Computed values

At the r²SCAN+rVV10 level, CaNiGa2 (Cmcm) shows a density of 5.59 g/cm³, an energy above competing phases of 5 meV/atom, a cohesive energy of 3.83 eV/atom and a states at Fermi level of 0.44 per eV per atom.
At the DFT-PBE level, SmTe (Fm-3m) (remark: 4f moments left out) shows a magnetic moment of 0.00 μB per atom.